First-principles data

crystal	system	theory	result
PtSSe	As atom occupying a S lattice site (As_S) in a sheet, 25% As	PBEsol	N(E) within ~0.4 eV of EF 0.448 states/eV per atom
fluorite-type PtIn2(110) surface	11.3 Å film	PET-OMAD-S (machine-learned potential)	surface energy 0.97 J/m2